First-principles data

Bi6ZnO8(SO4)2 (space group C2, no. 5), (001) slab, top layer half a plane of O, then O, from the bulk band edges / DFT-r2SCAN / ionization potential: 7.18 eV
CoSbS (space group Pbca, no. 61), (100) slab, top layer SbS, then Co, from the bulk band edges / DFT-HSE06 / ionization potential: 5.32 eV
GeAs4Te7 (space group P-3m1, no. 164), (0001) slab, top layer Te, then As, Te and As, from the bulk band edges / DFT-HSE06 / ionization potential: 4.79 eV
Rb2LiVCl6 (space group C2/m), (100) surface, ending in Rb over Cl, from the bulk band edges / r²SCAN+U / ionization potential: 5.71 eV
MnFeSi2O6 (space group C2/c, no. 15), (001) slab, top layer O, then O and O, from the bulk band edges / DFT-HSE06 / ionization potential: 5.95 eV
Ba2SrWO6 (barium strontium tungsten oxide) (space group I4/m, no. 87), (100) slab, top layer O, then O and Ba2SrWO2, from the bulk band edges / DFT-HSE06 / ionization potential: 6.57 eV
SbF5 (space group C2/c, no. 15), (510) slab, top layer F (out of 5 F), then 2 F (out of 5 F), 3 F (out of 5 F), 2 Sb, 4 F (out of 5 F) and 5 F, from the bulk band edges / r²SCAN+rVV10 / ionization potential: 10.99 eV
Tl2TiO3 (space group Pnma), (100) surface, ending in O over TlO, from the bulk band edges / DFT-HSE06 / ionization potential: 5.31 eV
Rb2LiDyBr6 (space group Fm-3m), (110) surface, ending in half a plane of Br over Rb2LiDyBr2, from the bulk band edges / r²SCAN+rVV10 (remark: 4f levels left out) / ionization potential: 7.29 eV
BiAuCl6 (bismuth gold chloride) (space group P-1, no. 2), (101) slab, top layer Cl, then Cl and 4 Cl, from the bulk band edges / r²SCAN+rVV10 / ionization potential: 8.15 eV
CaSn2O5 (calcium tin oxide) (space group P-1, no. 2), (010) slab, top layer O, then O and Ca, from the bulk band edges / DFT-r2SCAN / ionization potential: 6.70 eV
BaPt(PO4)2 (space group C2/m, no. 12), (11-2) slab, top layer O, then O and O, from the bulk band edges / DFT-r2SCAN / ionization potential: 7.01 eV
La5Gd3O12 (lanthanum gadolinium oxide) (space group P1, no. 1), (001) slab, top layer La3GdO6, then LaO2 and O, from the bulk band edges / DFT-r2SCAN / ionization potential: 4.43 eV
Ca4N2S (space group Cmcm), (001) surface, ending in CaS over Ca, from the bulk band edges / DFT-HSE06 / ionization potential: 3.14 eV
KCdZn2(BO3)2F (space group P-31c, no. 163), (10-10) slab, top layer Zn2F (out of Zn2B2O2F), then 2 O, B2O2 (out of Zn2B2O2F) and 2 O, from the bulk band edges / DFT-HSE06 / ionization potential: 7.20 eV
BaZnF4 (space group Cmc21), (110) surface, ending in F over Ba, from the bulk band edges / DFT-r2SCAN / ionization potential: 6.37 eV
CdS (cadmium sulfide) (space group R3m, no. 160), (10-14) slab, top layer Cd, then S, from the bulk band edges / DFT-HSE06 / ionization potential: 6.99 eV; vs lab value: CdS (P63mc): ionisation energy 7.21 eV
Ta-Rh-Sn compound TaRhSn (space group F-43m, no. 216), (331) slab, top layer Ta, then Rh, from the bulk band edges / DFT-HSE06 / ionization potential: 4.59 eV
α-Tb2Si2O7, (01-1) slab, top layer 3 O, then O, from the bulk band edges / DFT-HSE06 (remark: 4f levels left out) / ionization potential: 8.44 eV
gamma-Ni2SiO4, (110) slab, top layer half a plane of NiO2, then NiSiO2, from the bulk band edges / DFT-HSE06 / ionization potential: 8.18 eV
Sn6SiO8 (space group P6_3mc, no. 186), (11-20) slab, top layer 2 Sn, then O, from the bulk band edges / DFT-HSE06 / ionization potential: 5.72 eV
TlSn2Br5 (thallium tin bromide) (space group I4/mcm, no. 140), (102) slab, top layer Sn, then Br, from the bulk band edges / r²SCAN+rVV10 / ionization potential: 6.23 eV
Bi2Mo3O12 (bismuth molybdenum oxide) (space group P2_1/c, no. 14), (010) slab, top layer O, then 5 O, from the bulk band edges / DFT-r2SCAN / ionization potential: 7.61 eV
Na2BeGeO4 (space group P2_1/c, no. 14), (001) slab, top layer O, then Be, from the bulk band edges / DFT-r2SCAN / ionization potential: 6.39 eV